DFT results

zircon-type yttrium orthovanadate, (100) surface, thickness t = 7.1 Å; PBEsol; mean NN distance 1.788 Å; slab thickness d between the centres of the outermost atoms 6.069 Å; smallest interatomic separation 1.656 Å
NaKSb2O6 (No. 146), Na_K (q = 0) defect, pure-element reservoirs, 40-atom supercell; PBE; formation energy E_f 0.05 eV
ordered In0.75Ga0.25S, atomically thin sheet; PBE+D3(BJ) (remark: doubtful); ionization potential (IP) 6.57 eV
HfTi2CN2 (No. 156); PBE; near-Fermi-level density of states (DOS, window half-width ≈ 0.4 eV) 0.359 states/eV per atom
MoN (P63/mmc), neutral Mo vacancy (site 2 of 2), 32-atom cell, Mo-rich; PBEsol; formation energy E_f 0.33 eV
ScAl3Ga4S12 (R3); PBE; harmonic average of the effective mass of holes over crystal directions 1.079 m₀; energy relative to the composition-weighted average of ScGaS3 and AlGaS3 in their R3c forms 5.931 meV per atom
ordered Hf0.5Ti0.5O2 (No. 12), (100) surface, thickness t = 10.0 Å; PBE+U; ionization potential (IP) 5.61 eV
ordered WS0.25Se1.75 (No. 156), V_Se (q = 0) defect (site 3 of 7), pure-element reservoirs, 36-atom supercell; MACE-MPA-0+D3(BJ) (machine-learned potential); formation energy E_f 3.00 eV
AlGa2As3 (No. 119), (100) surface, thickness t = 4.1 Å; LAK; E_vac − E_CBM 3.61 eV
AuSbO4 (No. 15); PBE; ρ 6.092 g/cm^3; mean NN distance 1.984 Å; lattice constant a 8.759 Å; length of lattice vector b 7.215 Å; unit cell dimension c 6.615 Å; β (conventional cell) 93.54 deg
ordered W0.25Mo0.75S2 (No. 8), atomically thin sheet, 2-layer; r2SCAN+D3(BJ) (remark: doubtful); E_vac − E_CBM 4.27 eV
wurtzite MgO (P63mc), neutral O vacancy, 36-atom cell; PBE; avg. 1NN radial relaxation around the defect (+ outward, − inward) 0.006 Å; maximum atomic displacement in the host lattice 0.039 Å
Mo2NbCN2 (No. 156), (11-20) surface, thickness t = 8.8 Å; PBE; mean NN distance 2.106 Å; slab thickness d between the centres of the outermost atoms 7.301 Å; smallest interatomic separation 2.007 Å
AlGa5N5P (No. 146); PBEsol; lattice constant a 5.683 Å; unit cell dimension c 16.02 Å
hexagonal tungsten carbide (No. 187), (11-20) surface, thickness t = 4.4 Å; PBE; theoretical VBM–CBM gap 0.00 eV [observed: bulk WC (P-6m2): band gap = 0 eV (a metal, no gap)]
Sc2YN3 (No. 12), C_N defect (site 3 of 4), 1-in-12 replacement; MACE-MPA-0 (machine-learned potential); substitutional energy 3.41 eV
Pb7K2 (No. 164); PET-OMAD-S (machine-learned potential) (remark: doubtful: it relaxed to a cell whose proportions differ from the given one's by over 8%); ΔH_f -0.11 eV atom⁻¹
AuCu3Sn4 (C2/m); PET-OMat-S (machine-learned potential) (remark: without LO-TO splitting); highest Γ-point phonon frequency 211 cm-1
AsVO4 (No. 63); revTPSS; net magnetization 0.33 μB/atom
Sc5InO9 (Cm); PBEsol; mean nearest-neighbour (NN) distance of indium for a coordination number of 6 2.189 Å; mean nearest-neighbour (NN) distance of scandium for a coordination number of 6 2.147 Å
ZnCdMgO3 (No. 156), V_Cd (q = 0) defect (site 1 of 2), supercell size: 36 atoms; r2SCAN0+D4 (remark: doubtful); theoretical largest gap near E_F 1.241 eV
MoNb (No. 65), (010) surface, thickness t = 4.5 Å; PBE; work function Φ 4.19 eV
MnP-type nickel monosilicide, (100) surface, thickness t = 7.6 Å; LDA; surface energy σ 2.56 J/m^2
AlSc2N3 (No. 164), Cd_Al defect, 1-in-4 replacement; WC; theoretical largest gap near E_F 0.562 eV; theoretical E_LUMO − E_HOMO 0.000 eV
Be3Mn (Pm-3m), (111) surface, 5.6 Å film; PBEsol; mean NN distance 2.195 Å; slab thickness d between the centres of the outermost atoms 3.871 Å; smallest interatomic separation 2.129 Å
Zn3CdMg2O6 (No. 156), H_O defect (site 3 of 6), 1-in-18 replacement; PBE; lattice constant a 3.364 Å; unit cell dimension c 16.10 Å; ⟨d⟩ from the doped site to its 4 NNs 2.158 Å; per-atom volume change ΔV/V_0 1.099 %
ordered ZnS0.5Se0.5 (No. 160), (11-20) surface, thickness t = 7.8 Å; PBEsol; E_vac − E_CBM 3.69 eV
cubic NbBaO3; PBEsol; ρ 6.810 g/cm^3; mean NN distance 2.208 Å; mean nearest-neighbour (NN) distance of barium for a coordination number of 12 2.884 Å
TaYC2 (No. 166), (10-10) surface, thickness t = 3.8 Å; r2SCAN; work function Φ 3.40 eV
TiHf7C4N4 (No. 25), Mo_Hf defect (site 5 of 5), 1-in-14 replacement; PBEsol; near-Fermi-level density of states (DOS, window half-width ≈ 0.4 eV) 0.257 states/eV per atom
In5Al3P2As2Sb4 (No. 8); PBEsol; volume 28.3 A^3/atom
iron(II) sulfide (No. 129), Sb_S defect, 12.5% Sb-doped; rev-vdW-DF2; near-Fermi-level density of states (DOS, window half-width ≈ 0.4 eV) 0.734 states/eV per atom